Calculated properties

Task: estimate the r²SCAN+SOC result for a neutral W vacancy (site 1 of 3) in W7Mo5 [Cmmm] (24-atom cell, Mo-rich) (remark: doubtful: it includes the strain energy of another functional's geometry).
Answer: energy of formation 3.59 eV

Task: estimate the r2SCAN result for hafnium iridium antimonide (HfIrSb) [P-42m].
Answer: DOS near E_F (about ±0.4 eV) 0.245 states/eV per atom, Hill shear modulus 69.34 GPa, Young's modulus E in the Hill approximation 181.1 GPa, C11 258.3 GPa, C12 106.1 GPa and C13 106.0 GPa

Task: estimate the PBEsol result for the (10-10) surface of TiMoN2 [P-3m1] (4.9 Å film).
Answer: work function Φ 4.38 eV

Q: What does PBEsol give for neutral H_i in Sr-Pd-Ga compound SrPd2Ga [P6_3/mmc] (32-atom supercell, elemental reference states)?
A: The energy of formation is -0.59 eV.

Task: estimate the SevenNet-0 (machine-learned potential) result for the Y-Zn-Ga compound Y4Zn3Ga [R-3m].
Answer: B_0 63 GPa

Task: estimate the r2SCAN result for C_S in palladium indium sulfide (Pd2InS3) [P-3m1] (on 1 of 18 sublattice sites).
Answer: DOS near E_F (about ±0.4 eV) 0.332 states/eV per atom

Task: estimate the r²SCAN+D3(BJ) result for zirconium titanium vanadium selenide (ZrTiVSe6) [Cm].
Answer: calculated band gap E_g 0.00 eV

Q: What does HSE06 give for the (110) face of Cu-Zn compound CuZn8 [I4/mmm] (11.4 Å thick film)?
A: The calculated band gap E_g is 0.00 eV.